a-In–Ga–Zn–O with cation ratio In:Ga:Zn = 3:1:2, O atom (bonded to 1 In, 2 Ga and 1 Zn; 2.39 Å from the defect) at an O vacancy with one H 2.8 Å away (charge -1; as H on metal; the missing O was bonded to 2 In, 1 Ga and 1 Zn; the metals nearest to the vacant site are In at 1.5 Å, In at 2.1 Å, Zn at 2.2 Å, Ga at 2.2 Å and Ga at 3.4 Å) by r2SCAN (remark: such values missed their lab check; a learned potential made the glass; metals trap two of the electrons, and in HSE06 such forms are almost never as stable as charge +1; the sign means little, as η is near 1) → nuclear quadrupole coupling constant C_Q of ¹⁷O 2.52 MHz, asymmetry parameter η of the electric field gradient tensor 0.94
amorphous In-Ga oxide (In:Ga = 2:1), O atom (bonded to 3 Ga; 2.50 Å from the defect) at an O vacancy holding one H (charge -1; as H on metal; the missing O was bonded to 2 In and 1 Ga; nearest metals Ga at 1.6 Å, In at 1.9 Å, In at 2.4 Å, In at 3.1 Å and Ga at 3.1 Å) by LAK on r2SCAN geometries (remark: such values missed their lab check; a learned potential made the glass; metals trap two of the electrons, and in HSE06 such forms are almost never as stable as charge +1) → nuclear quadrupole coupling constant C_Q of ¹⁷O 5.30 MHz
In-Zn-O in the amorphous phase (In:Zn at. ratio 5:1), O atom (bonded to 2 In and 2 Zn; 3.76 Å from the defect) at interstitial H (charge -1; as a hydroxyl; nearest metals Zn at 2.4 Å, In at 2.6 Å, In at 2.6 Å, In at 2.7 Å and In at 2.9 Å) by HSE06 on r2SCAN geometries (remark: such values missed their lab check; a learned potential made the glass; metals trap two of the electrons, and in HSE06 such forms are almost never as stable as charge +1; includes a lasting rearrangement of the glass) → nuclear quadrupole coupling constant C_Q of ¹⁷O 2.72 MHz
In-Zn-O in the amorphous phase (In:Zn at. ratio 1:2), O atom (bonded to 3 In and 1 Zn; 2.74 Å from the defect) at interstitial H (charge -1; as a hydroxyl; nearest metals Zn at 2.2 Å, Zn at 2.4 Å, Zn at 2.5 Å, In at 2.7 Å and In at 2.7 Å) by r2SCAN (remark: such values missed their lab check; a learned potential made the glass; metals trap two of the electrons, and in HSE06 such forms are almost never as stable as charge +1; includes a lasting rearrangement of the glass) → nuclear quadrupole coupling constant C_Q of ¹⁷O 2.63 MHz, asymmetry parameter η of the electric field gradient tensor 0.58
amorphous In-Ga-Zn oxide (In:Ga:Zn = 1:1:4), O atom (bonded to 2 In, 1 Ga and 1 Zn; 3.98 Å from the defect) at interstitial H (charge -1; as H on metal; nearest metals Zn at 1.9 Å, In at 1.9 Å, Zn at 2.2 Å, Zn at 2.5 Å and Zn at 3.2 Å) by r2SCAN (remark: such values missed their lab check; a learned potential made the glass; usually not the lowest form at this charge; includes a lasting rearrangement of the glass) → nuclear quadrupole coupling constant C_Q of ¹⁷O -2.45 MHz, asymmetry parameter η of the electric field gradient tensor 0.51
amorphous In-Ga-Zn oxide (In:Ga:Zn = 5:1:6), O atom (bonded to 1 In, 1 Ga and 2 Zn; 3.75 Å from the defect) at interstitial H (charge -1; as a hydroxyl; nearest metals Zn at 2.3 Å, Zn at 2.4 Å, Zn at 2.5 Å, In at 2.5 Å and Zn at 2.8 Å) by r2SCAN (remark: such values missed their lab check; a learned potential made the glass; it may ionize in a larger cell; metals trap two of the electrons, and in HSE06 such forms are almost never as stable as charge +1) → nuclear quadrupole coupling constant C_Q of ¹⁷O -1.62 MHz, asymmetry parameter η of the electric field gradient tensor 0.83
a-In–Ga–Zn–O with cation ratio In:Ga:Zn = 2:1:3, O atom (bonded to 2 In, 1 Ga and 1 Zn; 3.72 Å from the defect) at interstitial H (charge -1; as a hydroxyl; nearest metals In at 2.5 Å, In at 2.5 Å, Zn at 2.9 Å, In at 2.9 Å and Zn at 3.0 Å) by r2SCAN (remark: such values missed their lab check; a learned potential made the glass; metals trap two of the electrons, and in HSE06 such forms are almost never as stable as charge +1; includes a lasting rearrangement of the glass) → nuclear quadrupole coupling constant C_Q of ¹⁷O -2.29 MHz, asymmetry parameter η of the electric field gradient tensor 0.34
In-Ga-O in the amorphous phase (In:Ga at. ratio 3:1), O atom (bonded to 3 In and 1 Ga at 2.06 to 2.22 Å), pristine structure from quench run 6 by HSE06 on r2SCAN geometries (remark: such values missed their lab check; a learned potential made the glass) → nuclear quadrupole coupling constant C_Q of ¹⁷O 1.89 MHz
In-Ga-O in the amorphous phase (In:Ga at. ratio 1:2), O atom (bonded to 3 In and 1 Ga; 3.77 Å from the defect) at interstitial H (charge +1; as a hydroxyl; nearest metals Ga at 2.5 Å, Ga at 2.6 Å, Ga at 2.8 Å, Ga at 2.9 Å and In at 3.1 Å) by HSE06 on r2SCAN geometries (remark: such values missed their lab check; a learned potential made the glass; includes a lasting rearrangement of the glass) → nuclear quadrupole coupling constant C_Q of ¹⁷O -1.49 MHz
a-In–Ga–Zn–O with cation ratio In:Ga:Zn = 2:1:2, O atom (bonded to 1 In, 1 Ga and 1 Zn at 1.86 to 2.08 Å), pristine structure from quench run 5 by HSE06 on r2SCAN geometries (remark: such values missed their lab check; a learned potential made the glass) → nuclear quadrupole coupling constant C_Q of ¹⁷O 6.03 MHz
In-Zn-O in the amorphous phase (In:Zn at. ratio 1:1), O atom (bonded to 2 In and 2 Zn at 1.96 to 2.26 Å), pristine structure from quench run 6 by HSE06 on r2SCAN geometries (remark: such values missed their lab check; a learned potential made the glass) → nuclear quadrupole coupling constant C_Q of ¹⁷O -1.54 MHz
In-Zn-O in the amorphous phase (In:Zn at. ratio 1:3), O atom (bonded to 3 In and 1 Zn; 2.72 Å from the defect) at an O vacancy holding one H (charge -1; as H on metal; the missing O was bonded to 1 In and 3 Zn; nearest metals Zn at 1.3 Å, In at 2.0 Å, Zn at 2.1 Å, Zn at 2.3 Å and Zn at 3.1 Å) by r2SCAN (remark: such values missed their lab check; a learned potential made the glass; it may ionize in a larger cell; metals trap two of the electrons, and in HSE06 such forms are almost never as stable as charge +1) → nuclear quadrupole coupling constant C_Q of ¹⁷O 1.62 MHz, asymmetry parameter η of the electric field gradient tensor 0.64